formula  space group  case  functional  remark  result
ZnN$_{6}$ (zinc nitride)  No. 5  -0.8% (001) biaxial strain  DSH  -  computed bandgap energy 6.81 eV
TaNb$_{3}$CN  No. 8  keeping the TaMo$_{3}$CN lattice  optB88-vdW  -  mean density of states in a window of roughly ±0.2 eV centred on E$_{F}$ 0.648 states/eV per atom
Rb$_{2}$ZnGeTe$_{4}$  No. 121  -  PBEsol  doubtful  ε(0) 11.6
NbAu$_{4}$ intermetallic  No. 87  -  PBEsol  without LO-TO splitting  highest Γ-point phonon frequency 166 1/cm
MgCu$_{2}$SiS$_{2}$Se$_{2}$  No. 42  -  TASK  -  computed direct gap E$_{g}$,dir 2.495 eV
Ta$_{2}$ZnAl intermetallic  No. 38  -  HSEsol  -  V/N 16.0 Å3/atom
CsLi$_{2}$F$_{3}$ (cesium lithium fluoride)  No. 139  -  DD-RSH-CAM  -  computed direct gap E$_{g}$,dir 13.02 eV
Al$_{2}$BP$_{3}$  No. 119  +2.25% [001]/[110] shear strain  HSE06  -  computed direct gap E$_{g}$,dir 1.891 eV